Simulation summary

With MACE-MPA-0 (machine-learned potential), we obtain for Cu2CdGeS2Se2 [No. 5] (remark: without LO-TO splitting) a top optical phonon of 309 cm⁻¹.